Calculated properties

compound & symmetry & theory & result & lab value \\
\hline
RbMgAs & P4/nmm & PET-OMAD-S (machine-learned potential) & shear modulus (VRH average) 16.68 GPa; E$_{Hill}$ 40.95 GPa; elastic stiffness constant C$_{11}$ 59.20 GPa; elastic stiffness constant C$_{12}$ 9.80 GPa; elastic stiffness constant C$_{13}$ 14.48 GPa; elastic stiffness constant C$_{33}$ 34.46 GPa & - \\
Ti$_5$ZnGe$_2$ & No. 139 & SevenNet-0 (machine-learned potential) & shear modulus (VRH average) 16.35 GPa; E$_{Hill}$ 47.00 GPa; elastic stiffness constant C$_{11}$ 139.4 GPa; elastic stiffness constant C$_{12}$ 113.6 GPa; elastic stiffness constant C$_{13}$ 117.3 GPa; elastic stiffness constant C$_{33}$ 155.2 GPa & - \\
Al4Nb3C6 & R-3m & SevenNet-l3i5 (machine-learned potential) & shear modulus (VRH average) 115.7 GPa; E$_{Hill}$ 291.6 GPa; elastic stiffness constant C$_{11}$ 355.5 GPa; elastic stiffness constant C$_{12}$ 152.0 GPa; elastic stiffness constant C$_{13}$ 107.1 GPa; elastic stiffness constant C$_{33}$ 380.6 GPa & - \\
NbRu2Al & P4/mmm & MACE-MPA-0 (machine-learned potential) & shear modulus (VRH average) 117.9 GPa; E$_{Hill}$ 307.6 GPa; elastic stiffness constant C$_{11}$ 428.4 GPa; elastic stiffness constant C$_{12}$ 173.6 GPa; elastic stiffness constant C$_{13}$ 179.3 GPa; elastic stiffness constant C$_{33}$ 438.0 GPa & - \\
MnFeGe & Pmmn & PBEsol & shear modulus (VRH average) 53.88 GPa; E$_{Hill}$ 145.5 GPa; Hill-averaged Poisson ratio 0.350; polycrystalline longitudinal sound velocity 5.389 km s⁻¹; polycrystalline transverse sound velocity 2.586 km s⁻¹; elastic-constant Debye temperature T$_D$ 372.0 K & - \\
Ti$_4$Si$_2$CN & No. 164 & MACE-MPA-0 (machine-learned potential) & shear modulus (VRH average) 109.9 GPa; E$_{Hill}$ 272.6 GPa; elastic stiffness constant C$_{11}$ 327.2 GPa; elastic stiffness constant C$_{12}$ 122.4 GPa; elastic stiffness constant C$_{13}$ 108.5 GPa; elastic stiffness constant C$_{33}$ 258.0 GPa & - \\
Fe3Ni2 & R-3m & MACE-MPA-0 (machine-learned potential) & shear modulus (VRH average) 37.68 GPa; E$_{Hill}$ 104.6 GPa; Hill-averaged Poisson ratio 0.388; polycrystalline longitudinal sound velocity 5.041 km s⁻¹; polycrystalline transverse sound velocity 2.155 km s⁻¹; elastic-constant Debye temperature T$_D$ 319.7 K & Fe0.60Ni0.40 (alloy, Fm-3m): shear modulus = 72 GPa (paramagnetic-state modulus) \\
K3MnCl5 & I4/mcm & r²SCAN & shear modulus (VRH average) 9.02 GPa; E$_{Hill}$ 22.85 GPa; elastic stiffness constant C$_{11}$ 24.27 GPa; elastic stiffness constant C$_{12}$ 8.82 GPa; elastic stiffness constant C$_{13}$ 13.67 GPa; elastic stiffness constant C$_{33}$ 27.50 GPa & - \\